crystal & symmetry & system & functional & remark & result \\
\hline
monoclinic HfO$_2$ & P2$_1$/c, no. 14 & Mo in an interstitial position ($\mathrm{Mo_{i}}$), net spin 1 μB at charge -1 and 0 μB at charge -2 & DFT (r2SCAN) & such values missed their lab check & relaxation energy (charge -1, from the geometry of charge -2) 0.86 eV; Huang Rhys factor (charge -1, from the geometry of charge -2) 35; effective phonon energy (charge -1, along the -1/-2 configuration coordinate) 18 meV; relaxation energy (charge -2, from the geometry of charge -1) 0.71 eV; Huang Rhys factor (charge -2, from the geometry of charge -1) 28; effective phonon energy (charge -2, along the -1/-2 configuration coordinate) 17 meV \\
beta-Si$_3$N$_4$ & - & substitutional As impurity at the N site ($\mathrm{As_{N}}$), on the N site with 3 Si neighbours at a mean 1.73 Å, net spin 1 μB at charge +1 and 0 μB at charge 0, in a metastable form at charge 0 & hybrid DFT (HSE06) & one charge is never the lowest (negative U); such values missed their lab check & relaxation energy (charge +1, from the geometry of charge 0) 0.75 eV; Huang Rhys factor (charge +1, from the geometry of charge 0) 10; effective phonon energy (charge +1, along the +1/0 configuration coordinate) 64 meV; relaxation energy (charge 0, from the geometry of charge +1) 0.80 eV; Huang Rhys factor (charge 0, from the geometry of charge +1) 11; effective phonon energy (charge 0, along the +1/0 configuration coordinate) 67 meV \\